DFT results

According to r²SCAN, W2CuP3 (space group C2/m) has a W 5d PDOS per atom integrated over occupied states of 5.2, a normalized first moment of the occupied W 5d projected density of states about E$_F$ of -3.60 eV, a Cu 3d PDOS per atom integrated over occupied states of 9.6, a normalized first moment of the occupied Cu 3d projected density of states about E$_F$ of -4.17 eV, a P 3p PDOS per atom integrated over occupied states of 3.6 and a normalized first moment of the occupied P 3p projected density of states about E$_F$ of -4.86 eV.

According to r²SCAN, GaNa$_2$RbO$_3$ (space group Cmcm) has an O 2p PDOS per atom integrated over occupied states of 5.2 and an O 2p-band center vs. VBM (occupied states) of -1.12 eV.